{"compound": "the reaction CH3NCHC(CH2)O* → CH3NCC(CH2)O* + H* on Ni-terminated δ-Ni2Si(100) (axes b < a < c)", "method": "r2SCAN+rVV10//rev-vdW-DF2", "remark": "the same calculation in rev-vdW-DF2 missed its lab check", "forward activation barrier from the adsorbed reactant [eV]": 0.95}
{"compound": "Si₃₀B₈O₇₂ glass (a borosilicate with cation ratio B:Si = 4:15)", "system": "one Ar atom, at one cell's lowest site, centred 3.39 Å from the nearest atom of the undisturbed glass, closest contact Ar to O 3.41 Å", "method": "PBE0-D3(BJ) on r2SCAN+rVV10 geometries", "remark": "not checked against measurements; the glass is a bond-switching model", "solution energy (relative to the free gas, negative if bound) [eV]": -0.25}
{"compound": "Al(NEt2)3 adsorbed on hydroxylated α-Al2O3(0001), with 15.3 bridging OH per nm²", "system": "coverage 0.73 per nm², intact", "method": "rev-vdW-DF2//r2SCAN+rVV10", "remark": "not checked against measurements; counts from the monomer, though the vapour can be largely dimers; a bond of the surface opens", "binding energy to the surface (negative if bound) [eV]": -1.46}
{"compound": "Si(001)–HfSiO₄ interface", "system": "O atom (bonded to 2 Si at 1.64 to 1.66 Å with an angle of 141°; 4.2 Å from the defect's centre; 0.1 Å into the Si from the interface) at a Si dangling bond (backed by three Si) (charge -1; 0.3 Å into the Si from the interface) in a stack", "method": "r2SCAN ΔSCF on HSE06 geometries", "remark": "atoms' shifts narrowly missed their lab check; one small model of the interface", "O 1s BE shift vs. the same atom without the defect [eV]": -0.32}
{"compound": "SiF₄ on β-Si₃N₄(0001) with 6.0 F and 6.0 NH per nm²", "system": "coverage 0.67 per nm², intact", "method": "r2SCAN+rVV10", "total Bader charge summed over the adsorbate atoms, net of nuclear charge [e]": 0.00, "vacuum-level change caused by the adsorbate [eV]": -0.05}
{"compound": "O at the asymmetric 52.2° grain boundary (3 -4 0)/(2 -11 10) (Σ75) in CsCl-type RuAl", "system": "lowest arrangement found, 3.0 solute atoms per nm²", "method": "PBEsol", "remark": "not checked against measurements", "mean E_seg per solute atom (vs. most stable site in bulk RuAl, negative = bound) [eV]": -1.64}
{"compound": "amorphous InGaZnO_x (In/Ga/Zn molar ratio 5/1/6)", "system": "O atom (bonded to 2 Ga and 1 Zn; 3.68 Å from the defect) at interstitial H (charge +1; as a hydroxyl; nearest metals Zn at 2.6 Å, Ga at 2.7 Å, Zn at 2.8 Å, Zn at 2.8 Å and In at 2.9 Å)", "method": "LAK on r2SCAN geometries", "remark": "such values missed their lab check; a learned potential made the glass", "¹⁷O quadrupole coupling constant (C_Q) [MHz]": 4.75}
{"compound": "a-SiO₂ slab with 4.1 surface OH per nm²", "system": "reaction O-H* + HfCl4 → O-HfCl3* + HCl at a full inhibitor layer of HCOOH (bound by HCOOH + OH* → CHO2* + H2O; 4.1 per nm²), less one molecule per cell,, 1.45 nm² cell", "method": "ωB97M-V//r2SCAN+rVV10", "remark": "not checked against measurements; one patch of a glass that a learned potential made; the slab has a lower form", "TS energy relative to separated reactants [eV]": -0.65, "energy barrier with respect to the adsorbed state [eV]": 0.60, "transition-state energy difference between the inhibited and uninhibited surfaces (inhibited − uninhibited, each at its best site) [eV]": 0.07, "energy of the adsorbed products relative to the separated reactants [eV]": -1.00, "energy of the separated products relative to the separated reactants [eV]": -0.61}